Calculated properties

r²SCAN gives Ba4 O18 Sb3 Sr2 Y3 in P1 a ⟨V_Bader⟩(Ba) of 22.5 Å^3, a ⟨V_Bader⟩(Sr) of 17.5 Å^3, a ⟨V_Bader⟩(Y) of 11.8 Å^3, a ⟨V_Bader⟩(Sb) of 8.7 Å^3 and a ⟨V_Bader⟩(O) of 14.2 Å^3.

r2SCAN+U predicts that Fe1 Na3 O3 in P21/c has a ⟨V_Bader⟩(Na) of 9.0 Å^3, a ⟨V_Bader⟩(Fe) of 10.5 Å^3 and a ⟨V_Bader⟩(O) of 19.0 Å^3.

r²SCAN predicts that Au3In2Sn in Immm has a ⟨V_Bader⟩(Au) of 26.3 Å^3, a ⟨V_Bader⟩(In) of 19.2 Å^3 and a ⟨V_Bader⟩(Sn) of 20.5 Å^3.

r²SCAN predicts that Ge1 Mg2 P4 Sn1 in I-4 has a ⟨V_Bader⟩(Mg) of 6.9 Å^3, a ⟨V_Bader⟩(Sn) of 22.3 Å^3, a ⟨V_Bader⟩(Ge) of 16.8 Å^3 and a ⟨V_Bader⟩(P) of 33.8 Å^3.

r2SCAN+rVV10 predicts that Cr1 Nb2 Se6 in P-1 has a ⟨V_Bader⟩(Cr) of 10.3 Å^3, a ⟨V_Bader⟩(Nb) of 13.3 Å^3 and a ⟨V_Bader⟩(Se) of 27.9 Å^3.

r²SCAN gives Dy2(SO3)2(SO4)·2H2O in C2/c a ⟨V_Bader⟩(Dy) of 13.0 Å^3, a ⟨V_Bader⟩(H) of 1.9 Å^3, a ⟨V_Bader⟩(S) of 10.1 Å^3 and a ⟨V_Bader⟩(O) of 14.9 Å^3.

r²SCAN gives Hg1 La1 Si1 in Cmcm a ⟨V_Bader⟩(La) of 23.2 Å^3, a ⟨V_Bader⟩(Hg) of 29.0 Å^3 and a ⟨V_Bader⟩(Si) of 22.4 Å^3.

r²SCAN gives Cs3 O8 P2 Tm1 in P-3m1 a ⟨V_Bader⟩(Cs) of 31.8 Å^3, a ⟨V_Bader⟩(Tm) of 12.4 Å^3, a ⟨V_Bader⟩(P) of 2.7 Å^3 and a ⟨V_Bader⟩(O) of 16.2 Å^3.

r2SCAN+rVV10 predicts that M-SbOF has a ⟨V_Bader⟩(Sb) of 19.6 Å^3, a ⟨V_Bader⟩(O) of 13.5 Å^3 and a ⟨V_Bader⟩(F) of 15.2 Å^3.

r²SCAN predicts that L12 Cu3Al in Pm-3m has a ⟨V_Bader⟩(Cu) of 13.7 Å^3 and a ⟨V_Bader⟩(Al) of 7.2 Å^3.

r²SCAN gives As1 Ba1 Ni2 Sb1 in I4mm a ⟨V_Bader⟩(Ba) of 26.9 Å^3, a ⟨V_Bader⟩(Ni) of 14.6 Å^3, a ⟨V_Bader⟩(Sb) of 29.4 Å^3 and a ⟨V_Bader⟩(As) of 24.1 Å^3.

r²SCAN predicts that Cd3 Co2 La4 in P2/m has a ⟨V_Bader⟩(La) of 25.2 Å^3, a ⟨V_Bader⟩(Co) of 20.2 Å^3 and a ⟨V_Bader⟩(Cd) of 31.6 Å^3.